First-principles data

r2SCAN meta-GGA gives AgSn (R-3m) a density of 8.603 g/cm³, a mean distance to the nearest neighbour of 2.956 Å, a lattice constant a of 3.367 Å, a lattice constant c of 13.36 Å and a shortest distance from Sn to another atom of 2.956 Å.
DFT (PBEsol) predicts that RbClF2 (R-3m) has a density of 3.480 g/cm³, a mean distance to the nearest neighbour of 2.113 Å, a lattice constant a of 5.269 Å, a lattice constant c of 9.464 Å and a mean distance from the Rb site to its 2 nearest neighbours of 2.872 Å.
DFT (PBE) gives CaSrTi2O6 (P4mm) a density of 4.354 g/cm³, a mean distance to the nearest neighbour of 2.031 Å, a lattice constant a of 3.893 Å and a mean distance from the Ca site to its 12 nearest neighbours of 2.775 Å.
DFT (PBEsol) gives ZrWVC3 (P3m1) a density of 9.550 g/cm³, a mean distance to the nearest neighbour of 2.161 Å, a lattice constant a of 3.104 Å, a lattice constant c of 7.545 Å and a mean distance from the V site to its 6 nearest neighbours of 2.122 Å.
DFT (PBEsol) gives fluorite-type cobalt disilicide (Fm-3m) (+0.5% (001) biaxial strain) a density of 5.039 g/cm³, a mean distance to the nearest neighbour of 2.310 Å, a shortest distance from Co to its first shell of neighbours of 2.310 Å, a longest distance from Co to its first shell of neighbours of 2.310 Å and a strain normal to the (001) plane of -0.587 %. In experiments on unstrained CoSi2 (Fm-3m), the density is 4.9 g/cm³ (300 K).
DFT (PBE) predicts that La4Bi2O3 (P-6m2) has a density of 7.250 g/cm³, a mean distance to the nearest neighbour of 2.625 Å, a lattice constant a of 7.601 Å, a lattice constant c of 4.676 Å and a mean distance from the Bi site to its 6 nearest neighbours of 3.207 Å.
DFT (PBEsol) predicts that RuTe2 (Pa-3) (remark: doubtful) has a density of 9.028 g/cm³. As measured, RuTe2 (Pa-3) has a density of 9.066 g/cm³ (pyrite).
DFT (PBE) predicts that MgLaScO4 (I4mm) has a density of 5.130 g/cm³, a mean distance to the nearest neighbour of 1.986 Å, a lattice constant a of 3.854 Å, a lattice constant c of 11.86 Å and a mean distance from the Sc site to its 5 nearest neighbours of 2.334 Å.
DFT-LDA predicts that CaLa2HfO6 (P21/c) has a density of 7.118 g/cm³, a mean distance to the nearest neighbour of 2.137 Å, a lattice constant a of 5.701 Å, a lattice constant b of 5.919 Å, a lattice constant c of 9.961 Å and a β of the conventional cell of 124.7 °.
DFT (PBEsol) gives PtSe (Fm-3m) a density of 12.87 g/cm³, a mean distance to the nearest neighbour of 2.605 Å, a lattice constant a of 5.210 Å and a mean distance from the Pt site to its 6 nearest neighbours of 2.605 Å.
rev-vdW-DF2 gives Au2WS4 (C2/m) a density of 7.037 g/cm³, a mean distance to the nearest neighbour of 2.292 Å, a lattice constant a of 9.127 Å, a lattice constant b of 12.29 Å, a lattice constant c of 7.008 Å and a β of the conventional cell of 122.1 °.
DFT (PBEsol) predicts that Cs2HfVBr6 (P-3m1) has a density of 5.393 g/cm³, a mean distance to the nearest neighbour of 2.838 Å, a lattice constant a of 7.768 Å, a lattice constant c of 5.743 Å and a mean distance from the V site to its 8 nearest neighbours of 2.691 Å.